Simulation summary

AlN(000-1) covered by CrSi by r2SCAN → interfacial energy σ 2.53 J/m^2
amorphous Al-P-La-O (cation ratio Al:P:La = 77:15:8) by r2SCAN+U with HSE06's shift (remark: a learned potential made the glass) → theoretical Tauc optical gap 6.116 eV, RI at 633 nm 1.667
GaLa3O6 (space group Cmc21), interstitial gallium, in the growth that favours it most by r2SCAN with HSE06 band edges → formation energy in the +1 charge state with the Fermi level at the valence band maximum 0.16 eV
amorphous CaO on monolayer MoSe2 by r2SCAN (remark: a learned potential made the glass; this method failed its lab check) → ρ (insulator) 2.974 g/cm^3, optical dielectric constant of the insulator 3.377
MoCrB3 (space group Cmcm) by r2SCAN with spin–orbit coupling → MAE per unit volume 0.15 MJ/m³, magnetic anisotropy ΔE 0.040 meV per magnetic atom
Ga4IrPt3Sr2 (space group P-4m2), 193Ir Mössbauer effect by r2SCAN → electric quadrupole splitting at the iridium nucleus 2.20 mm/s, principal component of the electric field gradient at the iridium site 14.3 ×10²¹ V/m², asymmetry parameter of the electric field gradient at Ir 0.00
CuLaMg2S4 (space group Cmcm) by HSE06 with spin–orbit coupling → n_i at 900 K 2.2e+14 per cm³
IrV3O9 (space group C2/c), 193Ir Mössbauer spectrum by r2SCAN → electric quadrupole splitting at the iridium nucleus -0.80 mm/s, principal component of the electric field gradient at the iridium site -5.04 ×10²¹ V/m², asymmetry parameter of the electric field gradient at Ir 0.44